DFT results

Crystal & Symmetry & Functional & E_hull (compound itself excluded from the hull) [meV per atom] \\
\hline
K3AgC3N3 & #2 & r2SCAN & 273 \\